crystal; case; theory; remark; activation energy from the adsorbed state [eV]; TS energy relative to isolated reactants [eV]; back-reaction barrier from the surface-bound products [eV]
(101) face of α-cristobalite (SiO₂) bearing 4.9 single silanols (≡Si–OH) per square nanometre; reaction OH* + AcOH → OAc* + H2O (surface group's replacement), 1.63 nm² surface cell; HSE06-D3(BJ)//r2SCAN+rVV10 with a ωB97M-V cluster correction; not checked against measurements; 1.19; 0.25; 0.76